{"compound": "NbZrSi₂O₈", "space_group": "I4̄, no. 82", "method": "PBE", "remark": "doubtful", "density of states within about 0.4 eV of the Fermi level [states/eV per atom]": 0.242}
{"compound": "Si₃C", "space_group": "P3m1, no. 156", "system": "+1.6% biaxial strain in the (0001) plane", "method": "PBEsol", "density of states within about 0.4 eV of the Fermi level [states/eV per atom]": 0.195, "energy relative to the unstrained cell [meV/atom]": 3.494, "mean in-plane stress, positive in tension [GPa]": 3.080}